DFT results

Task: estimate the r2SCAN result for the Frank partial bounding an intrinsic stacking fault in cubic gallium phosphide (GaP) in F-43m (Burgers vector 1/3⟨111⟩, line along ⟨110⟩, fault plane (111), lowest core structure found, dipole array with cores 17 Å apart) (remark: not checked against measurements).
Answer: shortest Ga–P bond in the Ga dislocation core 2.30 Å, length of the most extended gallium–phosphorus bond at the gallium core 2.51 Å, smallest Ga-Ga bond distance at the Ga core 2.45 Å and d_max(Ga–Ga) at the Ga core 2.50 Å